DFT results

[r2SCAN] Ag2AuZn2 [No. 12]: colour CIELAB (L*) = 90, colour CIELAB (a*) = 0.00, colour CIELAB (b*) = 15, colour CIELAB (C*) = 15
[r2SCAN] ScPd9Ga2 [No. 123]: colour CIELAB (L*) = 82, colour CIELAB (a*) = -2, colour CIELAB (b*) = -5, colour CIELAB (C*) = 5